DFT results

Compound  Case  Functional  Remark  ΔZPVE from reactants to products [kJ mol⁻¹]
gas-phase reaction Mo(CO)5 + Si(NH2)(OSiH3)3 → MoH(NHSi(OSiH3)3)(CO)5  second reactant: a molecular model of an amino group on oxide; surface modeled: silicon oxynitride  ωB97X-D3(BJ)  the pair has a much lower bound form, so the molecule may stay on the site instead; the path may end in a higher isomer of the product  -5.5